With HISS, we obtain for interstitial O near the interface of HfO2 on Ge(001) (5.9 Å into the amorphous HfO2 from interface 1, the upper (001) face of Ge against HfO2, bonded to 3 Hf + 1 O at charge 0, bonded to 3 Hf at charge -2) (remark: one site in one model; one charge is only metastable; includes a wider rearrangement of the stack; the defect moves or rebonds away from this site; its depth differs with its charge; the same calculation in HSE06 missed its lab check) a transition level above valence band of Ge (-1/-2) of -0.84 eV.
With TASK, we obtain for interstitial oxygen near the interface between Al₂O₃ and Ge(001) (0.5 Å into the Ge from interface 2, the lower (001) face of Ge against Al2O3, bonded to 3 Ge at charge 0, bonded to 1 Al + 2 Ge at charge -2) (remark: one site in one model; a metastable level in HSE06; includes a wider rearrangement of the stack; the defect moves or rebonds away from this site; not converged with the cell's size; the same calculation in HSE06 missed its lab check) a transition level above valence band of Ge (0/-1) of 0.68 eV.